{"formula": "dissociation of adsorbed Ru(OH) into Ru* and OH* on Ru(10-11)", "xc": "harmonic transition-state theory on r2SCAN+rVV10//rev-vdW-DF2", "remark": "the same calculation in rev-vdW-DF2 missed its lab check on barriers", "log10(kf/s⁻¹) at 200 °C": 3.6, "log10(kf/s⁻¹) at 300 °C": 5.0, "log10(kf/s⁻¹) at 400 °C": 5.9, "log10 of the reverse rate coefficient in s⁻¹ per surface site at 300 °C, for unit coverages of the reacting species": 7.3}
{"formula": "defect complex V_O + 2 H near the heterointerface of an amorphous Al2O3 film on amorphous In3GaZn2O8", "case": "distance from interface 1 into the amorphous In3GaZn2O8: 2.6 Å", "xc": "HISS", "remark": "one site in one model; the defect moves or rebonds away from this site; a lower structure may be missing; the passivant doesn't stay bonded at the defect; an unsure charge correction; not checked against measurements", "E_bind(2 H) referenced to free atoms, positive for binding, at EF = EV of a-In3GaZn2O8 [eV]": 11.15, "energy released on binding 2 free H atoms, for EF at mid-gap of amorphous In3GaZn2O8 [eV]": 7.96}
{"formula": "Al2O3 on In0.5Ga0.5As(001) (cation-term.)", "case": "O atom (bonded to 3 Al at 1.78 to 1.83 Å; 2.5 Å from the defect's centre; 2.5 Å into the amorphous Al2O3 from the interface) at an O vacancy (charge 0; 3.3 Å into the amorphous Al2O3 from the interface) in a stack", "xc": "PBEsol ΔSCF on HSE06 geometries", "remark": "atoms' shifts narrowly missed their lab check; one small model of the interface; the alloy is an ordered stand-in", "O 1s core-level shift (CLS) referenced to the same atom in the defect-free cell [eV]": -0.11, "contribution of initial-state effects to the oxygen 1s XPS shift compared with the same atom without the defect [eV]": 0.07, "final-state term of ΔEB(O 1s) relative to the same atom in the defect-free model [eV]": -0.18}
{"formula": "silicon-I", "case": "substitutional Tc (Tc_{Si}), charge +1, spin 1, about Td symmetry, nucleus: Si with 4 Si at 2.35 to 2.37 Å, 3.89 Å from the atom with the most spin, mean of 12 alike", "xc": "HSE06", "remark": "not fully relaxed; the isotropic part lacks core polarization", "smallest-magnitude principal value of the ²⁹Si hyperfine tensor [MHz]": -8.84, "²⁹Si A-tensor principal component of second-largest magnitude [MHz]": -8.84, "silicon-29 hyperfine interaction along the principal axis of strongest coupling [MHz]": -12.7}